Computed values

InGaZnO4 quenched into the amorphous state at 3 K ps⁻¹, In atom (bonded to 6 O; 2.74 Å from the defect) at interstitial H (charge +1; as a hydroxyl; nearest metals Zn at 2.3 Å, In at 2.7 Å, In at 2.7 Å, In at 2.8 Å and Zn at 3.0 Å)
functional: r²SCAN
remark: such values missed their lab check, which had only other elements; a learned potential made the glass
quadrupole coupling C_Q of ¹¹⁵In: 124 MHz
field-gradient asymmetry η: 0.77